Compound  Symmetry  Case  Functional  Distance from the Al atom to its nearest neighbour, C (charge +2) [Å]  Distance from the Al atom to its nearest neighbour, C (charge +1) [Å]  Distance from the Al atom to its nearest neighbour, C (charge 0) [Å]  Distance from the Al atom to its nearest neighbour, C (charge -1) [Å]  Distance from the Al atom to its nearest neighbour, C (charge -2) [Å]
cubic C  Fd-3m  point defect Alᵢ  r²SCAN  1.69  1.72  1.81  1.76  1.77